Sc$_4$BiSb$_2$ (I$\bar{4}$2d), neutral scandium self-interstitial, relative to the pure elements, supercell of 28 atoms
functional: SOGGA
remark: doubtful: it includes the strain energy of another functional's geometry
energy of formation: 2.12 eV

CaSb$_2$S$_4$ (P1), neutral sulfur vacancy (site 5 of 8), relative to the pure elements, supercell of 28 atoms
functional: vdW-DF2
energy of formation: 1.19 eV

BaIr (P6$_3$/mmc), neutral barium vacancy, Ba-rich limit, 32-atom supercell
functional: PBEsol
energy of formation: 3.19 eV

MgRuO$_4$ (Pnc2), neutral magnesium vacancy, relative to the pure elements, supercell of 24 atoms
functional: HSE06
remark: doubtful: it includes the strain energy of another functional's geometry
energy of formation: 6.53 eV

Cd$_4$HgSeTe$_4$ (Cm), neutral tellurium vacancy (next to 4 Cd), relative to the pure elements, supercell of 30 atoms
functional: MACE-MPA-0 (machine-learned potential)
energy of formation: 2.50 eV

V$_3$GaC$_2$ (P6$_3$/mmc), neutral gallium vacancy, relative to the pure elements, supercell of 48 atoms
functional: BEEF-vdW
remark: doubtful: it includes the strain energy of another functional's geometry
energy of formation: 2.23 eV

HfAuAl (F$\bar{4}$3m), neutral gold vacancy, relative to the pure elements, supercell of 48 atoms
functional: PBEsol
energy of formation: 3.58 eV

RhNi$_4$CuAl$_6$ (Amm2), neutral nickel-on-aluminum antisite (next to 6 Al, 6 Ni and 2 Rh), relative to the pure elements, supercell of 24 atoms
functional: r2SCAN
energy of formation: 1.40 eV

W$_2$S$_2$SeTe (P3m1), neutral sulfur vacancy (site 3 of 4), relative to the pure elements, supercell of 36 atoms
functional: r2SCAN+rVV10
energy of formation: 3.96 eV

CsTcCl$_6$ (R$\bar{3}$m), neutral technetium vacancy, relative to the pure elements, supercell of 32 atoms
functional: LDA
remark: doubtful: it includes the strain energy of another functional's geometry
energy of formation: 8.10 eV

Ge$_{10}$Si$_5$C (P1), neutral silicon vacancy (site 1 of 5), relative to the pure elements, supercell of 32 atoms
functional: PET-OMat-S (machine-learned potential)
energy of formation: 2.34 eV

Sr$_8$PtBi$_5$ (I$\bar{4}$), neutral strontium self-interstitial, relative to the pure elements, supercell of 28 atoms
functional: PBEsol
energy of formation: -0.08 eV

Y$_3$CoAl$_3$Si$_2$ (P31m), neutral cobalt-on-silicon antisite, relative to the pure elements, supercell of 27 atoms
functional: SCAN
remark: doubtful: it includes the strain energy of another functional's geometry
energy of formation: 1.68 eV

Ta$_3$NbC (P$\bar{1}$), neutral tantalum vacancy (site 1 of 3), relative to the pure elements, supercell of 30 atoms
functional: MACE-MPA-0 (machine-learned potential)
energy of formation: 3.23 eV

RhAuCuZn (F$\bar{4}$3m), neutral rhodium vacancy, relative to the pure elements, supercell of 32 atoms
functional: r2SCAN
energy of formation: 0.80 eV

Na$_2$SiTeO$_6$ (R3), neutral tellurium vacancy, relative to the pure elements, supercell of 40 atoms
functional: HSE06
energy of formation: 12.34 eV

Ti4InSnC2 (P-6m2), neutral Ti-on-In antisite, 32-atom cell, from the pure elements
functional: PBEsol
energy of formation: 1.36 eV

Ti$_5$Pt$_3$ (P$\bar{4}$m2), neutral titanium vacancy (6-fold site), Pt-rich limit, 32-atom supercell
functional: PET-OMat-S (machine-learned potential)
energy of formation: 1.45 eV

LaIrSbO (P4/nmm), neutral iridium-on-lanthanum antisite, relative to the pure elements, supercell of 32 atoms
functional: optB88-vdW
remark: doubtful: it includes the strain energy of another functional's geometry
energy of formation: 6.91 eV

Ga$_6$NAs$_4$Sb (Cm), neutral gallium self-interstitial, relative to the pure elements, supercell of 36 atoms
functional: LDA
remark: doubtful: it includes the strain energy of another functional's geometry
energy of formation: 0.39 eV

TaW$_3$S$_8$ (Imm2), neutral tungsten vacancy (site 1 of 2), relative to the pure elements, supercell of 24 atoms
functional: rVV10
energy of formation: 5.27 eV

LiRuO$_3$ (C2/m), neutral ruthenium-on-lithium antisite, relative to the pure elements, supercell of 30 atoms
functional: optB88-vdW
remark: doubtful: it includes the strain energy of another functional's geometry
energy of formation: 2.51 eV

Zr3Ir2NiZn2Ga (Cm), neutral Ni-on-Zn antisite, 27-atom cell, from the pure elements
functional: r2SCAN
energy of formation: 0.68 eV

YGa4Al (Pmma), neutral Ga vacancy (next to 4 Al, 6 Ga and 2 Y), 48-atom cell, from the pure elements
functional: HSE06
remark: doubtful: it includes the strain energy of another functional's geometry
energy of formation: 0.33 eV